Computed values

Within r2SCAN meta-GGA, kilchoanite (Ca3Si2O7) (remark: signs depend on the cell's orientation) is found to have an electro-optical coefficient r33 of -0.70 pm/V, an electro-optical coefficient r23 of 0.46 pm/V, an electro-optical coefficient r42 of 0.42 pm/V, an electro-optical coefficient r13 of 0.06 pm/V and an electro-optical coefficient r51 of 0.02 pm/V.
Within r2SCAN meta-GGA, ZnGeAsP (Cc) (remark: signs depend on the cell's orientation) is found to have an electro-optical coefficient r23 of -3.16 pm/V, an electro-optical coefficient r13 of 3.15 pm/V, an electro-optical coefficient r42 of -3.06 pm/V, an electro-optical coefficient r51 of 3.04 pm/V, an electro-optical coefficient r11 of -0.63 pm/V and an electro-optical coefficient r21 of 0.25 pm/V.
SrCaSi2P4 (I-4) was studied in r2SCAN meta-GGA (remark: signs depend on the cell's orientation), where its electro-optical coefficient r63 equals -4.35 pm/V, its electro-optical coefficient r41 equals -1.64 pm/V, its electro-optical coefficient r13 equals 1.21 pm/V and its electro-optical coefficient r51 equals 0.38 pm/V.
Within r2SCAN meta-GGA, AlPO4 (C2) (remark: signs depend on the cell's orientation) is found to have an electro-optical coefficient r63 of 0.01 pm/V and an electro-optical coefficient r52 of 0.00 pm/V.
Ag2MgSiSe4 (I-42m) was studied in r²SCAN and r²SCAN+rVV10 (remark: signs depend on the cell's orientation), where its electro-optical coefficient r41 equals 1.79 pm/V and its electro-optical coefficient r63 equals 1.37 pm/V.
SrAg2SnSe2S2 (C2) was studied in r²SCAN and r²SCAN+rVV10 (remark: signs depend on the cell's orientation), where its electro-optical coefficient r63 equals -0.18 pm/V and its electro-optical coefficient r52 equals -0.14 pm/V.
Within r2SCAN meta-GGA, Rb2Li5B7O14 (Ama2) (remark: signs depend on the cell's orientation) is found to have an electro-optical coefficient r23 of 0.63 pm/V, an electro-optical coefficient r42 of 0.40 pm/V, an electro-optical coefficient r13 of 0.33 pm/V, an electro-optical coefficient r33 of -0.22 pm/V and an electro-optical coefficient r51 of 0.03 pm/V.
Mg2Sn2As3P (C2) was studied in r²SCAN and r²SCAN+rVV10 (remark: signs depend on the cell's orientation), where its electro-optical coefficient r52 equals 2.20 pm/V and its electro-optical coefficient r22 equals 0.17 pm/V.